Formula	Symmetry	System	Method	Result
ordered Sn0.5Si0.5O2	C2/m, no. 12	ε_biax = +1% in the (100) plane	DFT-LDA	computed minimum vertical band gap 2.522 eV
MoS2	P21/m	-	r²SCAN+D3(BJ)	electronic density of states near the Fermi level (within about 0.4 eV) 0.289 states/eV per atom
Al2SnSiO6	P-6m2, no. 187	at 3 GPa	PET-OMat-S (machine-learned potential)	mean atomic volume 11.3 Å3/atom
Sn2In2Ag2Au3	Imm2, no. 44	ε_biax = -1.5% in the (100) plane	DFT (PBE)	maximum first-shell Au–neighbour separation r_max 2.909 Å; strain component in the direction normal to (100) 2.028 %